CuScZrS4 [Imma, orthorhombic] / r2SCAN / average partial charge on copper by Bader partitioning: 0.63 e / average partial charge on scandium by Bader partitioning: 1.85 e / average partial charge on zirconium by Bader partitioning: 2.18 e / average partial charge on sulfur by Bader partitioning: -1.17 e
Sr3GeO [Imma] / r2SCAN+rVV10 / average partial charge on strontium by Bader partitioning: 1.34 e / average partial charge on germanium by Bader partitioning: -2.46 e / average partial charge on oxygen by Bader partitioning: -1.55 e
MgTaNbO6 [P21212, orthorhombic] / r2SCAN / average partial charge on magnesium by Bader partitioning: 1.78 e / average partial charge on tantalum by Bader partitioning: 3.01 e / average partial charge on niobium by Bader partitioning: 2.86 e / average partial charge on oxygen by Bader partitioning: -1.27 e
BaLaIr [R-3m, rhombohedral] / r2SCAN+rVV10 / average partial charge on barium by Bader partitioning: 0.81 e / average partial charge on lanthanum by Bader partitioning: 1.08 e / average partial charge on iridium by Bader partitioning: -1.89 e
SrPdSi [P21/c, monoclinic] / r2SCAN / average partial charge on strontium by Bader partitioning: 1.39 e / average partial charge on palladium by Bader partitioning: -1.18 e / average partial charge on silicon by Bader partitioning: -0.21 e
ScWB2 [P2/c, monoclinic] / r2SCAN / average partial charge on scandium by Bader partitioning: 1.50 e / average partial charge on tungsten by Bader partitioning: 0.47 e / average partial charge on boron by Bader partitioning: -0.98 e
C5H9N5S [P21/c, monoclinic] / r2SCAN+rVV10 / average partial charge on carbon by Bader partitioning: 0.70 e / average partial charge on hydrogen by Bader partitioning: 0.31 e / average partial charge on nitrogen by Bader partitioning: -1.28 e / average partial charge on sulfur by Bader partitioning: 0.06 e
Sc11Ag4In9 [Cmmm, orthorhombic] / r2SCAN / average partial charge on scandium by Bader partitioning: 1.42 e / average partial charge on silver by Bader partitioning: -1.46 e / average partial charge on indium by Bader partitioning: -1.08 e
NiCu5Zn6 [Immm, orthorhombic] / r2SCAN / average partial charge on nickel by Bader partitioning: -0.30 e / average partial charge on copper by Bader partitioning: -0.16 e / average partial charge on zinc by Bader partitioning: 0.18 e
PdAu14Ga [Amm2, orthorhombic] / r2SCAN / average partial charge on palladium by Bader partitioning: -0.01 e / average partial charge on gold by Bader partitioning: -0.05 e / average partial charge on gallium by Bader partitioning: 0.72 e
Ca2Ni3PdSb4 [P-4m2, tetragonal] / r2SCAN / average partial charge on calcium by Bader partitioning: 1.43 e / average partial charge on nickel by Bader partitioning: -0.38 e / average partial charge on palladium by Bader partitioning: -0.67 e / average partial charge on antimony by Bader partitioning: -0.26 e
CuZr6N4 [Cmcm, orthorhombic] / r2SCAN / average partial charge on copper by Bader partitioning: -1.95 e / average partial charge on zirconium by Bader partitioning: 1.64 e / average partial charge on nitrogen by Bader partitioning: -1.97 e
Ag3SbI2F6 [C2/m, monoclinic] / r2SCAN / average partial charge on silver by Bader partitioning: 0.50 e / average partial charge on antimony by Bader partitioning: 3.38 e / average partial charge on iodine by Bader partitioning: -0.24 e / average partial charge on fluorine by Bader partitioning: -0.73 e
NaMgRuCl6 [P-31c] / r2SCAN / average partial charge on sodium by Bader partitioning: 0.89 e / average partial charge on magnesium by Bader partitioning: 1.74 e / average partial charge on ruthenium by Bader partitioning: 1.24 e / average partial charge on chlorine by Bader partitioning: -0.64 e
Tl2Ba4Cu2HgO10 [I4/mmm, tetragonal] / r2SCAN+U / average partial charge on thallium by Bader partitioning: 1.40 e / average partial charge on barium by Bader partitioning: 1.56 e / average partial charge on copper by Bader partitioning: 1.10 e / average partial charge on mercury by Bader partitioning: 0.67 e / average partial charge on oxygen by Bader partitioning: -1.19 e
CaZn10In [Pmmm, orthorhombic] / r2SCAN / average partial charge on calcium by Bader partitioning: 1.36 e / average partial charge on zinc by Bader partitioning: -0.16 e / average partial charge on indium by Bader partitioning: 0.22 e
W2CrB2 [P4/mbm] / r2SCAN / average partial charge on tungsten by Bader partitioning: 0.75 e / average partial charge on chromium by Bader partitioning: 0.60 e / average partial charge on boron by Bader partitioning: -1.05 e
Rb8I3BrCl4 [R-3m] / r2SCAN+rVV10 / average partial charge on rubidium by Bader partitioning: 0.84 e / average partial charge on iodine by Bader partitioning: -0.81 e / average partial charge on bromine by Bader partitioning: -0.85 e / average partial charge on chlorine by Bader partitioning: -0.86 e
CaIrB [P-6m2] / r2SCAN / average partial charge on calcium by Bader partitioning: 1.39 e / average partial charge on iridium by Bader partitioning: -1.43 e / average partial charge on boron by Bader partitioning: 0.04 e
CsLaCd2Cl8 [P-1] / r2SCAN+rVV10 / average partial charge on cesium by Bader partitioning: 0.89 e / average partial charge on lanthanum by Bader partitioning: 2.14 e / average partial charge on cadmium by Bader partitioning: 1.22 e / average partial charge on chlorine by Bader partitioning: -0.68 e
Cs3La2AcSe6 [C2/m, monoclinic] / r2SCAN+rVV10 / average partial charge on cesium by Bader partitioning: 0.78 e / average partial charge on lanthanum by Bader partitioning: 1.87 e / average partial charge on actinium by Bader partitioning: 2.00 e / average partial charge on selenium by Bader partitioning: -1.34 e
Cs2Lu2Sb2S [I4/mmm, tetragonal] / r2SCAN+rVV10 / average partial charge on cesium by Bader partitioning: 0.71 e / average partial charge on lutetium by Bader partitioning: 1.72 e / average partial charge on antimony by Bader partitioning: -1.69 e / average partial charge on sulfur by Bader partitioning: -1.48 e
Y3Pd2CuAl3 [P-62m, hexagonal] / r2SCAN / average partial charge on yttrium by Bader partitioning: 1.64 e / average partial charge on palladium by Bader partitioning: -1.97 e / average partial charge on copper by Bader partitioning: -2.31 e / average partial charge on aluminum by Bader partitioning: 0.44 e
Y3RhGa3Si2 [P-62m, hexagonal] / r2SCAN / average partial charge on yttrium by Bader partitioning: 1.60 e / average partial charge on rhodium by Bader partitioning: -1.32 e / average partial charge on gallium by Bader partitioning: -0.13 e / average partial charge on silicon by Bader partitioning: -1.54 e
Ba2LaInO5 [Cmc21, orthorhombic] / r2SCAN / average partial charge on barium by Bader partitioning: 1.53 e / average partial charge on lanthanum by Bader partitioning: 2.04 e / average partial charge on indium by Bader partitioning: 1.80 e / average partial charge on oxygen by Bader partitioning: -1.38 e
Cr2S3 [R-3c, rhombohedral] / r2SCAN / average partial charge on chromium by Bader partitioning: 1.41 e / average partial charge on sulfur by Bader partitioning: -0.94 e
Sr2Ag9In3 [Cmcm, orthorhombic] / r2SCAN / average partial charge on strontium by Bader partitioning: 1.40 e / average partial charge on silver by Bader partitioning: -0.35 e / average partial charge on indium by Bader partitioning: 0.11 e
Ni15Al4Sn [P4/mmm, tetragonal] / r2SCAN / average partial charge on nickel by Bader partitioning: -0.58 e / average partial charge on aluminum by Bader partitioning: 2.03 e / average partial charge on tin by Bader partitioning: 0.60 e
Ca3CuAu6Ge4 [Imm2] / r2SCAN / average partial charge on calcium by Bader partitioning: 1.44 e / average partial charge on copper by Bader partitioning: 0.20 e / average partial charge on gold by Bader partitioning: -0.68 e / average partial charge on germanium by Bader partitioning: -0.10 e
V3Ni4P4 [Pm, monoclinic] / r2SCAN / average partial charge on vanadium by Bader partitioning: 1.22 e / average partial charge on nickel by Bader partitioning: -0.05 e / average partial charge on phosphorus by Bader partitioning: -0.86 e
NiCr2Se4 [C2/m] / r2SCAN / average partial charge on nickel by Bader partitioning: 0.70 e / average partial charge on chromium by Bader partitioning: 1.24 e / average partial charge on selenium by Bader partitioning: -0.80 e
Rb2GeBr5Cl [I4mm, tetragonal] / r2SCAN+rVV10 / average partial charge on rubidium by Bader partitioning: 0.87 e / average partial charge on germanium by Bader partitioning: 1.58 e / average partial charge on bromine by Bader partitioning: -0.54 e / average partial charge on chlorine by Bader partitioning: -0.62 e